DFT results

Compound; Symmetry; System; Method; Result
CuFeCoSnGe; Pmma, No. 51; -; DFT (PBEsol); bulk modulus 156 GPa
SnSi6CGe6; Cm, No. 8; Bi-on-Ge substitution (site 6 of 6), 1 in 18; r2SCAN meta-GGA; density of states within about 0.4 eV of the Fermi level 0.073 states/eV per atom
SrMgPt2Si2; P-3m1, No. 164; -; DFT (PBEsol); lowest optical phonon at the zone centre (negative if imaginary) 72.56 cm⁻¹
IrSnSe; P2_1/c, No. 14; (010) face, 9.5 Å film; optB86b-vdW; work function 4.7 eV
TaRu5Si4; P4/mmm, No. 123; (110) face, 6.2 Å film; SOGGA; work function 4.8 eV
GaSb; R-3m, No. 166; neutral Ga monovacancy, 28-atom cell; r2SCAN+D3(BJ)-ATM; computed gap between filled and empty levels 0.000 eV
Li5RuO4; C2/m, No. 12; -; SCAN+rVV10; net magnetic moment 0.3 μB per atom
MgSc2N; P6_3/mmc, No. 194; -; PET-OMat-S (machine-learned potential); lowest optical phonon at the zone centre (negative if imaginary) 38.04 cm⁻¹